First-principles data

Compound; Space group; Case; Theory; Result
YAgAl; P31m; neutral Y vacancy, 54-atom cell; HSE12s; density of states within about 0.4 eV of the Fermi energy 0.480 states/eV per atom
In3Ga3N4As2; Cm; neutral Ga-on-In antisite (next to 1 N), 36-atom cell; r²SCAN; density of states within about 0.4 eV of the Fermi energy 0.063 states/eV per atom
Au₃Ba₂GeZn₄; P-4m2; Au_Zn (q = 0) (site 1 of 3), 30-atom supercell; HSE; density of states within about 0.4 eV of the Fermi energy 0.360 states/eV per atom
SrCa2YSe4; P2/m; neutral Y vacancy, 32-atom cell; r²SCAN; density of states within about 0.4 eV of the Fermi energy 0.156 states/eV per atom
Au₂Mg₂Y; I4/mmm; -; GGA-PBEsol; density of states within about 0.4 eV of the Fermi energy 0.527 states/eV per atom
Fe₃Pd₅; Cmmm; -; SOGGA; "density of states within about 0.4 eV of the Fermi energy 0.900 states/eV per atom; spin polarization near EF -61.04 %; largest local spin magnetic moment μ_spin 3.135 μ_B"
AlNb₆W; Pm-3; Vac_W (q = 0), 32-atom supercell; HSEsol; density of states within about 0.4 eV of the Fermi energy 0.733 states/eV per atom
BiN₂STi₄; P-6m2; Ti_Bi (q = 0), 32-atom supercell; AM05; density of states within about 0.4 eV of the Fermi energy 0.576 states/eV per atom
CoSiTi; P31m; Re_Si (next to 6 Co and 3 Ti), 1 of 9 replaced; DFT-LDA; density of states within about 0.4 eV of the Fermi energy 0.848 states/eV per atom
N₁₁OTa₆Y₃; Cm; widely separated impurity pair; r2SCAN+rVV10+SOC; density of states within about 0.4 eV of the Fermi energy 0.211 states/eV per atom
C₂Cr₃Mo₂; C2/m; -; r²SCAN; "density of states within about 0.4 eV of the Fermi energy 0.667 states/eV per atom; isotropic shear modulus μ (Hill approximation) 153.4 GPa; isotropic Young's modulus in the Voigt–Reuss–Hill (VRH) scheme 396.7 GPa; Poisson's ratio from the Hill-averaged bulk and shear moduli 0.293; longitudinal wave speed cL in a polycrystal 7.873 km/s; speed of sound (shear waves, polycrystal) 4.260 km/s"
Al₁₂Mo; Im-3; -; MS-PBEl; density of states within about 0.4 eV of the Fermi energy 0.324 states/eV per atom